{"formula": "process HF + SiCl(OH)3 → HCl + SiF(OH)3 in the aqueous phase", "case": "undissociated molecules at 1 mol/L in pure water, no explicit solvent", "xc": "r2SCAN-D4/SMD//B3LYP-D4", "remark": "checked against only a few measurements; the continuum hydrates HF too weakly", "Gibbs energy of reaction at 25 °C [kJ/mol]": -45.6}
{"formula": "InGaZnO4 in a low-density amorphous state at 5.53 g/cm³", "case": "In atom (neighbours O at 2.04, 2.06, 2.13, 2.20 and 2.23 Å; nearest metal Ga at 2.86 Å; 3.81 Å from the defect) at an O vacancy (charge +1; the missing O was bonded to 2 In and 2 Ga; nearest metals Ga at 1.9 Å, In at 2.1 Å, Ga at 2.5 Å, In at 2.6 Å and Ga at 3.4 Å)", "xc": "HSE06 on r2SCAN geometries", "remark": "not checked against measurements; a learned potential made the glass; this method's Ga and In couplings were 30 to 70% too small in two measured radicals; the isotropic part lacks core polarization; this form is never the stable one in HSE06", "isotropic ¹¹⁵In hyperfine coupling [MHz]": 43.0, "principal ¹¹⁵In hyperfine value (smallest in size) [MHz]": 42.1, "principal ¹¹⁵In hyperfine value (middle in size) [MHz]": 42.3, "principal ¹¹⁵In hyperfine value (largest in size) [MHz]": 44.6}
{"formula": "substitutional Ti at a top-layer Si site of Co/Si-terminated CoSi(100)", "xc": "BEEF-vdW on rescaled rev-vdW-DF2 geometries", "remark": "the same calculation in rev-vdW-DF2 missed its lab check on pure metals", "segregation energy (from the like site 4.4 Å deep, negative if this site is favored) [eV]": -0.01}
{"formula": "gas-phase EI fragmentation N2H + e⁻ → [NH]⁺ + N + 2e⁻", "case": "parent molecule: diazenyl radical", "xc": "CCSD(T)//ωB97X-D3(BJ)", "remark": "not checked against measurements; a ground state's spin is unsure; spin-contaminated; the neutral has a lower form", "thermochemical threshold energy at 0 K [eV]": 19.32}
{"formula": "periodic (111) heterostructure of alternating SrTiO3 and BaZrO3 perovskite layers", "case": "3 and 1 cation planes in turn, stress-free, space group R3, pseudocubic axes a ≤ b ≤ c", "xc": "PBEsol on r2SCAN+rVV10 geometries", "remark": "not checked against measurements", "mean Born effective charge of Sr along a [e]": 2.55, "mean Born effective charge of Sr along b [e]": 2.55, "mean Born effective charge of Sr along c [e]": 2.55, "mean Born effective charge of Ba along a [e]": 2.75, "mean Born effective charge of Ba along b [e]": 2.75, "mean Born effective charge of Ba along c [e]": 2.75}
{"formula": "amorphous HfO2 with 6.7 OH per nm²", "case": "reaction O-[C3H9Si]* + Hf(NMe2)4 → O-Hf(NMe2)3* + [C3H9Si]NMe2 (Hf(NMe2)4 = tetrakis(dimethylamido)hafnium) at a full inhibitor layer of hexamethyldisilazane (bound by SiMe3(NHSiMe3) + H* → SiC3H9* + SiC3H11N; 2.5 per nm²), less one molecule per cell,, 1.19 nm² cell", "xc": "optB88-vdW//r2SCAN+rVV10", "remark": "not checked against measurements; one patch of a glass that a learned potential made; other bonds change too", "reaction energy (from the separated reactants to the adsorbed products) [eV]": -1.92, "reaction energy (from the separated reactants to the separated products) [eV]": -0.66}
{"formula": "IrSi", "sg": "Pnma", "case": "stoichiometric crystal", "xc": "PBEsol + transition-state theory with r2SCAN vibrations", "remark": "the same calculation in r2SCAN missed its lab check on diffusion in compounds; the perfect crystal would probably distort at 0 K; a lower path may exist; the crystal distorts easily, so it may depend on the cell; may not be converged with the cell's size", "Arrhenius activation energy at 300 °C of the net-transport (not tracer) diffusivity of whole formula units (along c) [eV]": 4.04, "log10 of the net-transport (not tracer) diffusivity of whole formula units in cm²/s at 100 °C (along c)": -56.6, "log10 of the net-transport (not tracer) diffusivity of whole formula units in cm²/s at 300 °C (along c)": -37.5, "log10 of the net-transport (not tracer) diffusivity of whole formula units in cm²/s at 400 °C (along c)": -32.2}
{"formula": "α-Ga2O3", "sg": "R-3c", "case": "substitutional carbon impurity at the oxygen site", "xc": "DFT-HSE06", "distance from the C atom to its nearest neighbour, O (charge +4) [Å]": 1.31, "displacement of the C atom from the lattice site (charge +4) [Å]": 1.49, "distance from the C atom to its nearest neighbour, O (charge +2) [Å]": 1.47, "displacement of the C atom from the lattice site (charge +2) [Å]": 1.20, "distance from the C atom to its nearest neighbour, Ga (charge -1) [Å]": 1.93, "displacement of the C atom from the lattice site (charge -1) [Å]": 0.01}